{"formula": "Al₃Ti(110) slab with one Ir atom substituted at the Ti site 4.0 Å below its Al-terminated surface", "xc": "rev-vdW-DF2", "perpendicular height of iridium measured from the outermost atoms of the clean surface [angstrom]": -4.09, "off-site displacement of Ir [angstrom]": 0.06, "Ir–Al nearest-neighbour distance [angstrom]": 2.61, "Bader effective charge of Ir [e]": -2.97, "maximum host-atom displacement [angstrom]": 0.09}
{"formula": "O vacancy near the interface of SiO₂ on Si₀.₇₅Ge₀.₂₅(110) strained to Si", "case": "0.1 Å into the Si0.75Ge0.25 from interface 1, total charge 0, reaction: Si-Si + H2O → Si-OH + H-Si", "xc": "r2SCAN + transition-state theory with a kT/h prefactor", "remark": "one path at one site in one model; an end point may not be fully relaxed; not checked against measurements", "common logarithm of the forward rate coefficient in s⁻¹, with zero-point correction, at 125 °C": -4.6, "common logarithm of the forward rate coefficient in s⁻¹, with zero-point correction, at 400 °C": 2.8, "log10(k_rev/s⁻¹) with zero-point energy correction at 125 °C": -11.9, "log10(k_rev/s⁻¹) with zero-point energy correction at 400 °C": -1.6}
{"formula": "m-Hf₀.₅Zr₀.₅O₂ (space group P21/c) with substitutional Al at 6.25% of cation sites and F at 3.12% of anion sites", "case": "zero external stress, random alloy modelled by one Hf₁₅Zr₁₅Al₂O₆₂F₂ SQS", "xc": "PBEsol", "remark": "not checked against measurements", "computed electronic band gap (counting any defect levels) [eV]": 3.79}
{"formula": "gaseous Fe(C2Me2)(CO)4", "case": "name: (2-butyne)tetracarbonyliron", "xc": "r2SCAN-D4//ωB97X-D3(BJ)", "remark": "not checked against measurements; the double hybrid and the other functionals disagree; an electronic state is unsure", "ionization energy without geometry relaxation [eV]": 8.01}
{"formula": "gaseous HfCl4(CO)", "case": "name: carbonyltetrachlorohafnium", "xc": "binary-encounter-Bethe (BEB) theory on G0W0 levels//ωB97X-D3(BJ)", "remark": "not checked against measurements", "total electron-impact ionization cross section Q_ion(12 eV) [Å²]": 0.0442, "total electron-impact ionization cross section Q_ion(15 eV) [Å²]": 2.45, "total electron-impact ionization cross section Q_ion(20 eV) [Å²]": 7.27, "total electron-impact ionization cross section Q_ion(30 eV) [Å²]": 13.8, "total electron-impact ionization cross section Q_ion(50 eV) [Å²]": 19.0, "total electron-impact ionization cross section Q_ion(70 eV) [Å²]": 20.0}
{"formula": "amorphous SiO₂ with a surface OH density of 4.1 nm⁻²", "case": "band of the Si-O stretch of O bonded to Hf and Si (mixed with the Si-O stretch of OH bonded to Si; the lower in wavenumber of 2 such; one mode per cell) at the reacting site before the step (O)2Hf(NEtMe)2* + H2O → (O)2Hf(NEtMe)(OH)* + HNEtMe (earlier: Hf(NEtMe)4 binds at O-H and loses NEtMe as HNEtMe, then the grafted group loses NEtMe as HNEtMe to another O-H), in-plane cell area of 1.5 nm²", "xc": "PBEsol", "remark": "such values missed their lab check in r2SCAN+rVV10; one small patch, and a learned potential made the glass", "band position (harmonic approximation) [cm^-1]": 981}
{"formula": "uncovered (100) face of Si₀.₅Ge₀.₅, reconstructed into asymmetric dimers with primitive (2×2) periodicity", "case": "O atom (bonded to O, and to Ge of the surface) of intact adsorbed O3, areal coverage of 0.82 per square nanometer", "xc": "PBEsol ΔSCF on r2SCAN+rVV10 geometries", "remark": "not checked against measurements; one random arrangement of the alloy; at best metastable, as a reacted form is lower; less sure, as electrons probably drifted into a level that the hole pulls down", "O 1s core-level shift with respect to O bound to another O in gaseous O₃ [eV]": -5.02}
{"formula": "Al(CH₃)Cl₂ adsorbed on the Al/Ru termination of RuAl(110)", "xc": "rev-vdW-DF2", "vibrational zero-point energy change accompanying adsorption [eV]": 0.01, "net adsorbate charge (Bader partitioning of the electron density) [e]": -0.11, "ΔWF on adsorption, 1.01 nm² per adsorbate [eV]": 0.13, "largest harmonic frequency of the adsorbed species [cm^-1]": 3002}
{"formula": "CH₃ on θ-CuAl₂(001), Al-terminated, precovered with hfac at 2.2 nm⁻²", "case": "1.83 nm² cell, hfac: hexafluoroacetylacetonate", "xc": "optB88-vdW//rev-vdW-DF2", "remark": "the same calculation in rev-vdW-DF2 missed its lab check on clean surfaces; the surface itself rearranges; the layer rearranges into a lower form than its reference; the search may have missed a lower arrangement of the layer; the clean surface's cell may differ in width", "adsorption energy relative to that on the clean surface (positive = destabilized) [eV]": 0.01}
{"formula": "pre-reaction complex of the gas-phase protolysis TiBr₄ + CH₃CH₂OH → Ti(CH₃CH₂O)Br₃ + HBr", "case": "multiplicity: singlet", "xc": "ωB97X-D3(BJ)", "distance between the Ti and Br atoms whose bond is broken in the reaction [angstrom]": 2.37, "MBO of the Ti–Br bond that breaks in the reaction": 1.07, "distance between the H and O atoms whose bond is broken in the reaction [angstrom]": 0.97, "MBO of the H–O bond that breaks in the reaction": 0.93, "Ti–O separation for the bond created by the reaction [angstrom]": 2.20, "Mayer bond order of the new Ti–O bond made by the reaction": 0.33}
{"formula": "silicon dangling bond with two Si neighbors and one O neighbor, near the interface between Si(001) and Al₂O₃", "case": "0.6 Å into the Si from interface 1, the upper (001) face of Si against Al2O3, total charge 0, reaction: Si-H + NH3 → Si-NH2 + H2", "xc": "r²SCAN", "remark": "one path at one site in one model; the bonds that change differ from those named; the products have a lower arrangement; not checked against measurements", "reverse barrier [eV]": 0.53, "reaction energy [eV]": 0.49}
{"formula": "single Al atom adsorbed on the Ag(111) surface at a biaxial tensile strain of 3%", "xc": "r2SCAN+rVV10", "ΔE for adatom–surface atom exchange [eV]": -0.266}
{"formula": "bare (110) face of GaP", "case": "reaction Ga(C2H5)3(g) → Ga(C2H5)2* + C2H5* (dissociative adsorption; Ga(C2H5)2 goes to the P atom and C2H5 to the Ga atom) at two bonded surface atoms (bare Ga and bare P), in-plane supercell area of 1.25 nm²", "xc": "rev-vdW-DF2//r2SCAN+rVV10", "remark": "not checked against measurements", "adsorption energy E_ads of the reactant (negative = exothermic) [eV]": -1.31, "reaction energy relative to the separated reactants [eV]": -1.60}
{"formula": "hydroxylated m-ZrO₂(-111) (4.5 bridging OH nm⁻²)", "case": "reaction O-Zr(NMe2)3* → O-ZrH(NMe2)2* + MeN=CH2 (β-hydride elimination; following O-H* + Zr(NMe2)4 → O-Zr(NMe2)3* + HNMe2; the grafted Zr is bonded to two O of the surface), in-plane supercell area of 1.33 nm²", "xc": "HSE06-D3(BJ)//r2SCAN+rVV10", "computed thin-slab Eg including surface states prior to reaction [eV]": 4.12, "energy of the slab's highest occupied state with respect to vacuum prior to reaction [eV]": -5.58, "slab LUMO energy relative to vacuum before the reaction step [eV]": -1.46, "computed thin-slab band gap with surface states for the activated complex [eV]": 4.25, "computed final-state band gap Eg of the thin slab (with surface states, without any gas-phase product) [eV]": 4.50, "highest occupied level of the slab relative to the vacuum level after the reaction and removal of any gaseous product [eV]": -6.56}
{"formula": "Si–Si bond scission by OH⁻ in water for the silicon model cluster SiH₂(SiH₃)–SiH₃", "case": "no explicit water beyond the model, etchant concentration 1 mol·L⁻¹, associative mechanism", "xc": "r2SCAN-D4/SMD//B3LYP-D4", "remark": "this method missed its lab check; no saddle was found, so a constrained structure stands in for it; with so few waters the separated reactants lie too high, so the etchant seems too reactive", "Gibbs free energy ΔG at 25 °C of the second transition state, in which the Si–Si bond breaks, referenced to infinitely separated reactants [kJ/mol]": 0.8}
{"formula": "3C-SiC (F-43m) with Tl on 6.25% of the C sites (3.0×10²¹ cm⁻³)", "case": "periodic array of neutral dopants, at the undoped r2SCAN lattice, no spin-orbit coupling", "xc": "TASK on r2SCAN geometries", "remark": "not checked against measurements; the conduction band edge is ill-defined", "energy shift of the lowest minority-spin split CBM level relative to the undoped host [eV]": -1.015, "spectral weight carried by the lowest level split from the bottom of the conduction band, for minority spin [%]": 28, "shift of the second-lowest minority-spin CBM-derived level upon doping [eV]": 0.469, "spectral weight of the next-to-lowest minority-spin level formed by the splitting of the bottom of the conduction band [%]": 61}
{"formula": "isolated N₂ molecule on free-standing monolayer 1H-WS₂ with two missing S atoms, one from each face and as near each other as the lattice allows", "xc": "RPBE-D3(0) on r2SCAN+rVV10 geometries", "remark": "r2SCAN+rVV10 missed its lab check on the few such cases measured; the top is a crossing of two spin states, not a saddle; the spin crossing may be too high; the gas bonds to the opening on its way, and may stay there; the molecule splits and forms again on the way; the molecule can also react with the sheet; partly strain, at r2SCAN+rVV10's lattice constant", "permeation transition-state energy relative to the gas phase [eV]": 1.24, "permeation barrier from the physisorbed state [eV]": 1.42}
{"formula": "the reaction CH3C(N)NCH2O* + O* → CH3C(N)NCHO* + OH* on Cu(111)", "xc": "RPBE//rev-vdW-DF2", "activation barrier from reactants adsorbed at infinite separation [eV]": 0.88}
{"formula": "a-InZnO (In:Zn = 1:3)", "case": "O atom (bonded to 2 In and 2 Zn at 1.98 to 2.24 Å), quenched sample no. 6, free of defects", "xc": "HSE06 on r2SCAN geometries", "remark": "such values missed their lab check; a learned potential made the glass", "¹⁷O NMR quadrupolar coupling parameter C_Q [MHz]": 2.96}
{"formula": "aqueous oxidation of the Ge-H bond of GeH3-H by peracetic acid with HF", "case": "3 additional explicit water molecules, 1 M preassociated etchant, single-step oxidation", "xc": "LC-ωPBE-D3(BJ)/SMD//B3LYP-D4", "remark": "this method missed its lab check; B3LYP-D4 and ωB97M-V disagree, so the saddle may be misplaced; ωB97M-V's barriers for Ge and SiGe are far above those from measured etch rates", "largest free energy barrier at 25 °C measured from the reactants or any preceding minimum [kJ/mol]": 156.0, "log10 of the reaction rate per bond in 1/s from the Eyring equation at 25 °C with the preassociated etchant complex at 1 M": -14.5}
{"formula": "layered hexagonal (held flat) ZnO with Cd on 25% of the cation sites", "case": "clamped to the wurtzite phase's (0001) plane at +3% biaxial strain, one quasi-random Zn36Cd12O48 cell", "xc": "r2SCAN+rVV10", "remark": "not checked against measurements", "unit-cell edge length a [angstrom]": 3.419, "lattice parameter c [angstrom]": 4.716}
{"formula": "a-InZnO (In:Zn = 1:1)", "case": "In atom (neighbours O at 2.05, 2.11, 2.12, 2.22 and 2.41 Å; nearest metal Zn at 3.01 Å; 2.38 Å from the defect) at interstitial H (charge +1; as a hydroxyl; nearest metals In at 2.4 Å, Zn at 2.4 Å, In at 2.7 Å, Zn at 2.7 Å and In at 2.7 Å)", "xc": "r²SCAN", "remark": "not checked against measurements; a learned potential made the glass; without the cell's charged background, about 0.2 eV higher per unit of positive charge; with the core hole its sign may differ", "initial-state indium 1s core-electron binding energy minus its mean value in the film without defects [eV]": 0.33, "initial-state In 1s core-level shift (CLS) from the same atom's binding energy in the pristine structure [eV]": 0.46}
{"formula": "aqueous cleavage of the Si-O bond of the silicon oxynitride cluster model Si(NH₂)(OH)₂-OSiH₃ by F⁻ with NH₄⁺", "case": "explicit solvation by 3 extra waters, 1 molar etchant in preassociated form, associative channel", "xc": "ωB97M-V/SMD//B3LYP-D4", "remark": "this method missed its lab check; the change with temperature is unreliable", "largest free energy barrier at 80 °C measured from the reactants or any preceding minimum [kJ/mol]": 68.3, "log10 of the reaction rate per bond in 1/s from the Eyring equation at 80 °C with the preassociated etchant complex at 1 M": 2.8}
{"formula": "hydrogenated amorphous silicon (a-Si:H) containing 10% hydrogen (H₁₂Si₁₀₈ supercell)", "case": "reaction Si-H + HBr → Si-Br + H2 of one molecule with one Si-H bond, at one 1.49 Å bond picked for a low transition state, with the attacked Si bonded to H at 1.49, Si at 2.32, Si at 2.32 and Si at 2.35 Å, and the leaving H to 1 Si, before the molecule comes", "xc": "r2SCAN+rVV10", "remark": "a learned potential made the glass", "net atomic charge on the attacked Si (Bader) [e]": 0.60, "net Bader charge on the departing H [e]": -0.63}